BaSb$_2$O$_4$ [No. 60]
functional: r2SCAN+rVV10
density: 6.06 g/cm^3
formation energy with respect to competing phases: 58 meV/atom
cohesive energy per atom: 4.71 eV atom⁻¹

Pb2AlOsO6 [R-3]
functional: DFT-r2SCAN
density: 10.25 g/cm^3
formation energy with respect to competing phases: 85 meV/atom
cohesive energy per atom: 5.12 eV atom⁻¹

Li3Ga [Fm-3m]
functional: DFT-r2SCAN
density: 2.36 g/cm^3
formation energy with respect to competing phases: 27 meV/atom
cohesive energy per atom: 2.11 eV atom⁻¹
total density of states (TDOS) at E$_F$: 0.37 per eV per atom

Pb$_2$TlSbTe$_4$ [No. 166]
functional: DFT-r2SCAN
density: 7.42 g/cm^3
formation energy with respect to competing phases: 14 meV/atom
cohesive energy per atom: 2.78 eV atom⁻¹
total density of states (TDOS) at E$_F$: 0.01 per eV per atom